{"compound": "TlHg4Y5", "space_group": "P4/mmm", "method": "r2SCAN meta-GGA", "E_form [eV/atom]": -0.6}
{"compound": "SnLi2GeS4", "space_group": "I-42m", "method": "r²SCAN+rVV10", "E_form [eV/atom]": -0.9}
{"compound": "antiperovskite AlY3C", "system": "spin polarization neglected", "method": "r2SCAN meta-GGA", "E_form [eV/atom]": -0.5}
{"compound": "KYW2O8", "space_group": "C2/m", "method": "HSE06 hybrid DFT", "E_form [eV/atom]": -2.6}
{"compound": "AlInMgS4", "space_group": "P4_122", "method": "r²SCAN+rVV10", "E_form [eV/atom]": -1.2}
{"compound": "Ta3C2O", "space_group": "C2/m", "method": "r2SCAN meta-GGA", "E_form [eV/atom]": -1.0}
{"compound": "ScMo2O6", "space_group": "P42/mnm", "method": "HSE06 hybrid DFT", "E_form [eV/atom]": -2.4}
{"compound": "MgNa4Si2Se6", "space_group": "C2", "method": "r2SCAN meta-GGA", "E_form [eV/atom]": -1.1}